orthorhombic Ca5Ge3H (Fmmm), Bi_Ge (9-fold site), 1 in every 12 substituted by LDA -> density of states within about 0.4 eV of the Fermi level 0.445 states/eV per atom
Ni4AuAgIn6 (P2/m) by r²SCAN -> density of states within about 0.4 eV of the Fermi level 0.440 states/eV per atom
CaAg4P2 (Cmmm), Si substituting for P, 25% Si by HSE -> density of states within about 0.4 eV of the Fermi level 0.197 states/eV per atom
tetragonal As3Ga2In (P-4m2), In_Ga⁰ (site 2 of 3), 24-site supercell, all Δμ = 0 relative to the elemental phases by PET-OMat-S (machine-learned potential) -> defect formation energy 0.26 eV
trigonal Cs2O6PdTe (P-3m1), Kr_i⁰, 30-site supercell, all Δμ = 0 relative to the elemental phases by LDA (remark: doubtful: it includes the strain energy of another functional's geometry) -> defect formation energy 1.23 eV
tetragonal Ga2Hf2Ti (P4/mbm), (100) surface plane, slab thickness = 10.4 Å by GGA-PBEsol -> net moment 0.29 μB per atom
hexagonal O2Si (P6322), Au_Si, 1 in every 12 substituted by TASK -> net spin moment of the cell 3 μB, largest spin moment on one atom 1.133 μB
rhombohedral BaCa2In2Mg2 (R-3m), Sn_In, 1 in every 8 substituted by GGA-PBEsol -> substitution energy -0.82 eV
cubic B12Hf (Fm-3m), (001) surface plane, slab thickness = 7.3 Å by LDA -> density of states within about 0.2 eV of the Fermi level 0.207 states/eV per atom
tetragonal Al3FeSi2 (I4cm), V_Fe⁰, 24-site supercell, all Δμ = 0 relative to the elemental phases by SevenNet-l3i5 (machine-learned potential) -> defect formation energy 2.54 eV
orthorhombic GaOY3 (Cmcm), Al_Ga, 1 in every 6 substituted by r2SCAN-L (remark: doubtful: it includes the strain energy of another functional's geometry) -> substitution energy 0.53 eV
Hf5RuRh4 (P4/mmm) by PET-MAD-S 1.6 (machine-learned potential) -> bulk modulus 156 GPa
Zn2Sn2NAs3 (C2), P substituting for As (site 1 of 2), 1 in 12 by HSE -> calculated widest gap near the Fermi level 0.380 eV, calculated gap between filled and empty levels 0.380 eV
monoclinic As4MoP4Ta3 (Cm), V_As⁰ (site 2 of 4), 36-site supercell, all Δμ = 0 relative to the elemental phases by GGA-PBEsol -> defect formation energy 1.57 eV
monoclinic Ga2Ge2O7 (P21/c) by GGA-PBEsol (remark: without LO-TO splitting) -> top optical phonon 1016 cm⁻¹
hexagonal CaHPZn (P63mc), (11-20) surface plane, slab thickness = 7.9 Å by r2SCAN+rVV10 -> calculated smallest direct gap 1.791 eV
Ga8As5SeSb2 (C2), far pair by r²SCAN -> shortest distance between the two Se atoms 5.700 Å
orthorhombic Br2Cl2Cs2Pt (Pmm2) by HSE -> calculated band gap 3.38 eV
tetragonal CoCu2O2Se2Sr2 (I4/mmm), (100) surface plane, slab thickness = 7.8 Å by HSE -> largest spin moment on one atom 2.552 μB
tetragonal Ga2LaNiRu (P4/nmm), (100) surface plane, slab thickness = 4.3 Å by r²SCAN (remark: doubtful) -> density of states within about 0.2 eV of the Fermi level 0.448 states/eV per atom
trigonal ClCrS (P3m1), two-dimensional structure, 3L by HSE (remark: doubtful) -> ionization potential 7.86 eV
monoclinic Al6AsP4Sb (Pm), Ge_P (site 4 of 4), 1 in every 16 substituted by r²SCAN -> lattice constant a 6.937 Å, lattice constant b 3.951 Å, lattice constant c 9.783 Å, mean distance from the doped site to its 4 nearest neighbours 2.421 Å, change in volume per atom 0.487 %
orthorhombic BaGe2Ru2 (Fddd), (100) surface plane, slab thickness = 11.0 Å by r2SCAN+SOC -> work function 3.71 eV
tetragonal CuNiP2Sr (I-4m2), Co_Ni, 1 in every 5 substituted by r2SCAN+rVV10 -> density of states within about 0.4 eV of the Fermi level 0.367 states/eV per atom
tetragonal Co8Ti (I4/mmm), (100) surface plane, slab thickness = 11.2 Å by GGA-PBEsol -> net moment 1.26 μB per atom
Mg6YTi (P4/mmm) by r²SCAN -> lattice constant a 6.528 Å, lattice constant c 4.337 Å
tetragonal TeTi (P4/nmm), two-dimensional structure, 2L by MS-B86bl -> work function 3.68 eV
trigonal Cs2I3K (P-3m1), (11-20) surface plane, slab thickness = 7.9 Å by HSE -> surface energy 0.15 J/m²
AlB2-type B2Sc (P6/mmm), F_B, 1 in every 16 substituted by r²SCAN -> substitution energy -0.15 eV
orthorhombic CoNbP (Pnma), (100) surface plane, slab thickness = 6.1 Å by PBEsol+DMFT -> largest lasting moment of a d shell in the paramagnet 0.229 μB, largest instantaneous moment of a d shell 1.748 μB, mass enhancement of the quasiparticles 1.259
monoclinic GeN4Si2 (P21/m) by MACE-MPA-0 (machine-learned potential) -> volume 11.2 Å³ per atom
monoclinic Ag3Ga2Sr (C2/m), (110) surface plane, slab thickness = 4.1 Å by HSE -> calculated band gap 0.00 eV